According to PBEsol, interstitial B at the coincidence interface of Al-terminated θ-CuAl2(001) with TiN(001) (one solute atom per 0.72 nm², matched at 1:4 surface cells, rotated by 0°, TiN strained by 0.3% and 0.3%) (remark: the same calculation in r2SCAN missed its lab check; an idealized interface, with no sites tried inside the TiN) has a Rice-Wang change in work of separation per solute atom, solute on the CuAl2 fracture surface (negative if embrittling) of 0.33 eV.

According to RPBE, Cl substituting for Si at the (211) twin boundary in C11b WSi2 (one solute atom per 0.85 nm²) (remark: not checked against measurements) has a Rice-Wang ΔW_sep per solute, no solute migration to a better surface site after cleavage (< 0 embrittling) of -2.64 eV.

According to PBEsol, C at the Σ5 (310)[001] symmetric tilt grain boundary in bcc Mo (one solute atom per 0.78 nm²) (remark: only its sign in r2SCAN was checked against measurements) has a Rice-Wang change in cleavage work per impurity atom (negative when embrittling), impurity at its minimum-energy site on either cleaved surface of -0.11 eV.

According to RPBE, H in an interstitial site at the commensurate CoAl(110)/3C-SiC(111) interface with Si termination on the SiC side (areal solute density 1/0.90 nm⁻², commensurate 8:11 surface cells, θ = 12.4°, ε(SiC) = 3.1%, -3.3%) (remark: the same calculation in r2SCAN missed its lab check; an idealized interface, with no sites tried inside the SiC; the host has moments that may be an artifact; the interface was relaxed in a higher electronic state; includes a transfer of charge that parted faces wouldn't have) has a Rice-Wang change in work of separation per solute atom, solute on the SiC fracture surface (negative if embrittling) of -1.46 eV.

According to r²SCAN, interstitial N at the Σ5 (310)[001] symmetric tilt grain boundary in θ-CuAl2 (one solute atom per 0.91 nm²) (remark: not checked against measurements) has a Rice-Wang ΔW_sep per solute, no solute migration to a better surface site after cleavage (< 0 embrittling) of -0.31 eV, a W_sep(segregated) − W_sep(clean), as-cleaved solute position of -0.05 J/m² and an EFS^seg (interstitial site in bulk CuAl2, solute unmoved by the cleavage, negative = binding) of -0.49 eV.

At the r²SCAN level, O on an interstitial site at the (211) twin boundary in C11b-structured MoSi2 (A = 0.85 nm² per solute) (remark: not checked against measurements) shows a Rice-Wang change in cleavage work per impurity atom (negative when embrittling), impurity at its minimum-energy site on either cleaved surface of -2.83 eV, a change in work of separation per area, solute in the most favourable surface site on either side of the fracture of -0.53 J/m² and a FS segregation energy of the solute from an interstitial site in bulk MoSi2, minimum-energy site on either fracture surface (negative = bound) of -5.04 eV.

At the PBEsol level, thorium impurity at the CSL Σ3 (112)[1-10] symmetric tilt boundary in face-centred cubic iridium (A = 0.72 nm² per solute) (remark: only its sign in r2SCAN was checked against measurements) shows a Rice-Wang ΔW_sep per solute, no solute migration to a better surface site after cleavage (< 0 embrittling) of -2.15 eV.

At the PBEsol level, Cu substituting for Co at the coincidence interface of Si-terminated CoSi2(111) with Ti(0001) (0.86 nm² of interface per solute atom, supercell with 7:12 surface cells, rotation angle 10.9°, in-plane strains in Ti of -2.2% and -2.2%) (remark: the same calculation in r2SCAN missed its lab check; an idealized interface, with no sites tried inside the Ti; the partner has distorted; the fracture surfaces are metastable; the interface was relaxed in a higher electronic state; the conductor would break within itself first) shows a Δ(2γ_int) per solute atom in the Rice-Wang model, solute on the Ti fracture surface (negative = embrittling) of 0.85 eV.

According to RPBE, interstitial O at the coincidence interface of NiAl(110) with Ta-terminated WC-type TaN(0001) (areal solute density 1/1.51 nm⁻², commensurate 13:20 surface cells, θ = 16.1°, ε(TaN) = 1.5%, -0.6%) (remark: the same calculation in r2SCAN missed its lab check; an idealized interface, with no sites tried inside the TaN; the conductor would break within itself first) has a Rice-Wang change in work of separation per solute atom, solute on the NiAl fracture surface (negative if embrittling) of -0.26 eV.

According to PBEsol, Ta substituting for Sc at the Σ5 (210)[001] symmetric tilt grain boundary in L12 Al3Sc (one solute atom per 1.12 nm²) (remark: not checked against measurements) has a Rice-Wang change in cleavage work per impurity atom (negative when embrittling), impurity at its minimum-energy site on either cleaved surface of -0.20 eV.

At the PBEsol level, P-doped Σ13 (31-40)[0001] symmetric tilt grain boundary in hcp Ru (A = 0.83 nm² per solute) (remark: only its sign in r2SCAN was checked against measurements) shows a Rice-Wang change in cleavage work per impurity atom (negative when embrittling), impurity at its minimum-energy site on either cleaved surface of -0.88 eV.

At the r²SCAN level, S substituting for Cu at the coincidence interface of Al-terminated θ-CuAl2(001) with Ti(0001) (1.08 nm² of interface per solute atom, supercell with 3:15 surface cells, rotation angle 15°, in-plane strains in Ti of 0.1% and -3.6%) (remark: this method missed its lab check; an idealized interface, with no sites tried inside the Ti; the partner has distorted; the host has moments that may be an artifact; the interface was relaxed in a higher electronic state; the conductor would break within itself first) shows a Δ(2γ_int) per solute atom in the Rice-Wang model, solute on the Ti fracture surface (negative = embrittling) of -1.62 eV and a change in work of separation per area for cleavage that leaves the solute on titanium of -0.24 J/m².